Calculated properties

According to r²SCAN+rVV10, SrSnO3 in its perovskite form (cell and ions fully relaxed at 0 GPa, Pnma) (remark: not checked against measurements) has an effective coordination number of Sn of 6, a largest displacement of Sn from its ideal site of 0.00 Å and a largest displacement of O from its ideal site of 0.40 Å.

At the binary-encounter-Bethe (BEB) theory on Hartree-Fock orbitals with an ωB97M-V threshold level, gaseous ScCl2(NCO) (name: dichloro(isocyanato)scandium) (remark: not checked against measurements; Hartree-Fock's electronic state may differ from DFT's) shows a peak total electron-impact ionization cross section of 12.9 Å² and an electron energy at the peak of the ionization cross section of 80 eV.

At the transition-state theory on rev-vdW-DF2//r²SCAN+rVV10 level, the reaction O-H* + Hf(NMe2)4 → O-Hf(NMe2)3* + HNMe2 (Hf(NMe2)4 = tetrakis(dimethylamido)hafnium) at a full inhibitor layer of butylphosphonic acid (bound by BuPO3H2 + OH* → PC4H10O3* + H2O; 4.7 per nm²), less one molecule per cell, on amorphous Ta2O5 with 4.7 OH per nm² (1.27 nm² cell, gas at 10 Pa) (remark: not checked against measurements; a lower path may exist; from a constrained structure, not a true saddle; one patch of a glass that a learned potential made; the final products' energy is unknown; the reference layer relaxed to a lower form; the slab has a lower form; with estimated vibrations) shows a log10 of the net rate per site in s⁻¹, ignoring competing reactions (150 °C) of -59.2, a log10 of the net rate per site in s⁻¹, ignoring competing reactions (250 °C) of -48.8 and a log10 of the net rate per site in s⁻¹, ignoring competing reactions (350 °C) of -41.7.

According to r²SCAN + T-matrix and Boltzmann transport, a P atom occupying an O lattice site (P_O) in rutile SnO2 [P42/mnm] (defect charge +5, off-center P resembling an interstitial next to a vacancy, scattering by free carriers excluded, 1e20 defects per cm³) (remark: this method missed its lab check on dopants that give free carriers; the defect's scattering is probably a little low; its structure depends on the supercell's size) has a lattice thermal conductivity at 300 K (perpendicular to c) of 15.8 W/(m K) and a lattice thermal conductivity at 300 K (along c) of 23.6 W/(m K).

At the PBEsol ΔSCF on r²SCAN+rVV10 geometries level, a surface Al atom (bonded to F and 4 O; 2.0 Å below the surface's top heavy atom) of am-Al2O3 with a surface F concentration of 7.2 at./nm² (remark: its lab check passed, but had no case like this; one small patch, and a learned potential made the glass; the surface is metastable, as it has a lower form; its calibration, in a metal, may not carry over) shows a core-level Al 2p3/2 binding energy (from the vacuum level, calibrated to one measured line) of 81.80 eV.

At the PBEsol + transition-state theory with r²SCAN vibrations level, the Ta adatom on Al/Ta-terminated D022 Al3Ta(112) (ideal bulk termination) (remark: the same calculation in r2SCAN missed its lab check on pure metals' adatoms; its lowest form is Ta on Al's site plus Al adatom; a lower path may exist) shows a log10 of the defect's own diffusion coefficient in cm²/s at 300 °C (across [11-1]) of -21.9, a log10 of the surface mass-transport diffusivity δD in cm³/s at 100 °C (across [11-1], stoichiometric crystal) of -61.6, a log10 of the surface mass-transport diffusivity δD in cm³/s at 300 °C (across [11-1], stoichiometric crystal) of -43.5 and a log10 of the surface mass-transport diffusivity δD in cm³/s at 400 °C (across [11-1], stoichiometric crystal) of -38.5.

According to RPBE ΔSCF on r²SCAN+rVV10 geometries, a Si atom (in ClSi; bonded to Cl, and to 3 W of the surface) of the adsorbed product of the step SiH2Cl2 → SiH2Cl* + Cl* on bare W(110) (coverage 0.88 per nm²) (remark: its lab check passed, but had no case like this; the product may have lower forms) has a core-level Si 2p3/2 binding energy (from the Fermi level, calibrated to one measured line) of 100.42 eV.

According to transition-state theory on optB88-vdW//r²SCAN+rVV10, the reaction MoOCl4 → MoOCl3* + Cl* on clean (111) facet of Pt (cell footprint 1.07 nm², gas pressure set to 10 Pa) (remark: r2SCAN+rVV10 missed its lab check on sticking probabilities; an upper limit; its electronic state is in doubt; no saddle was found) has a log10 of the net rate per site in s⁻¹, ignoring competing reactions (150 °C) of 4.2, a log10 of the net rate per site in s⁻¹, ignoring competing reactions (250 °C) of 4.2, a log10 of the net rate per site in s⁻¹, ignoring competing reactions (350 °C) of 2.8 and a log10 of the net rate per site in s⁻¹, ignoring competing reactions (450 °C) of 0.6.